{"formula": "tetragonal lead hafnium tin oxide (Pb2HfSnO6)", "sg": "#83", "case": "-2.25% equibiaxial strain in (001)", "xc": "DFT-PBEsol", "lattice constant a [angstrom]": 5.588, "length of lattice vector c [angstrom]": 4.234, "crystallographic density D_x [g/cm^3]": 10.14, "average nearest-neighbor distance ⟨d_NN⟩ [angstrom]": 2.156, "shortest bond length from O to its first coordination sphere [angstrom]": 2.012, "longest O–X distance (X = first-shell neighbor) [angstrom]": 2.117}
{"formula": "cubic ordered Ba0.5Sr0.5Pb3", "sg": "#225", "xc": "DFT-PBE", "volume [Å³/atom]": 33.0}
{"formula": "ZrTiWC", "sg": "P-6m2", "xc": "DFT (LDA)", "volume [Å³/atom]": 14.3}
{"formula": "tetragonal lithium zinc antimonide", "sg": "#129", "case": "+0.5% equibiaxial strain in (100)", "expt.": "unstrained LiZnSb (GaGeLi type, P63mc): density = 5.222 g/cm³", "xc": "DFT-r2SCAN", "length of lattice vector c [angstrom]": 6.875, "crystallographic density D_x [g/cm^3]": 5.105, "average nearest-neighbor distance ⟨d_NN⟩ [angstrom]": 2.785, "shortest bond length from Sb to its first coordination sphere [angstrom]": 2.744, "longest Sb–X distance (X = first-shell neighbor) [angstrom]": 3.083}
{"formula": "hexagonal Ti6AlSiC4", "sg": "#187", "case": "+1% equibiaxial strain in (0001)", "xc": "PET-OMat-S (machine-learned potential)", "E_strain [meV atom⁻¹]": 2.852, "average in-plane stress (σ_xx + σ_yy)/2 (tensile > 0) [GPa]": 3.590}
{"formula": "monoclinic ordered InP0.75As0.25", "sg": "#6", "xc": "DFT-PBEsol", "transverse wave speed c_T in a polycrystalline solid [km s⁻¹]": 2.465, "elastic-constant Debye temperature T_D [K]": 276.2}
{"formula": "cubic rubidium magnesium fluoride", "sg": "#221", "xc": "DFT (LDA)", "volume [Å³/atom]": 12.6}
{"formula": "orthorhombic iron palladium boride (FePdB2)", "sg": "#38", "case": "+2.4% biaxial strain in (001), no Poisson relaxation", "xc": "DFT-PBE", "net spin moment [μ_B/atom]": 0.39}
{"formula": "MnFePd3Pt3", "sg": "Amm2", "xc": "PW91", "N(E) within ~0.2 eV of E_F [states/eV per atom]": 0.753, "spin polarization near the Fermi level [%]": -3.26, "highest spin magnetic moment among all atomic sites [μ_B]": 3.674}
{"formula": "molybdenum rhenium selenide (MoReSe4)", "case": "nanosheet, -1% in-plane biaxial strain", "xc": "DFT (LDA)", "N(E) within ~0.2 eV of E_F [states/eV per atom]": 0.386, "E_strain [meV atom⁻¹]": 2.735, "mean normal membrane stress (tension positive) [N/m]": -1.346}
{"formula": "rhombohedral Au2Bi2PNCl2", "sg": "#160", "case": "at a pressure of 4.5 GPa", "xc": "rVV10", "lattice constant a [angstrom]": 3.882, "length of lattice vector c [angstrom]": 41.94, "crystallographic density D_x [g/cm^3]": 8.444, "average nearest-neighbor distance ⟨d_NN⟩ [angstrom]": 2.494, "shortest bond length from Au to its first coordination sphere [angstrom]": 2.245, "longest Au–X distance (X = first-shell neighbor) [angstrom]": 2.443}
{"formula": "Zr3Ag3Hg2", "sg": "Pmm2", "xc": "DFT-r2SCAN", "volume [Å³/atom]": 20.2}
{"formula": "ScGaAl2N4", "sg": "P3m1", "xc": "DFT-r2SCAN", "calculated lowest direct band-gap energy E_dir [eV]": 3.518}
{"formula": "orthorhombic Co-Pd-Ni compound Co4Pd3Ni", "sg": "#38", "case": "-3% biaxial strain in (001), no Poisson relaxation", "xc": "DFT-PBEsol", "N(E) within ~0.2 eV of E_F [states/eV per atom]": 0.939, "spin polarization near the Fermi level [%]": -68.32, "highest spin magnetic moment among all atomic sites [μ_B]": 1.765, "average in-plane stress (σ_xx + σ_yy)/2 (tensile > 0) [GPa]": -17.89}
{"formula": "rhombohedral scandium gallium aluminum oxide (Sc2GaAlO6)", "sg": "#146", "case": "sheared by +0.75% between the [0001] and [1-100] axes", "xc": "DFT-PBEsol", "remark": "doubtful", "hole effective mass (harmonic mean over directions) [m_e]": 1.566}
{"formula": "trigonal manganese zinc sulfide (MnZnS2)", "sg": "#164", "xc": "PET-OMat-S (machine-learned potential)", "remark": "not the ground state; without LO-TO splitting", "highest optical phonon frequency at Γ [cm⁻¹]": 271}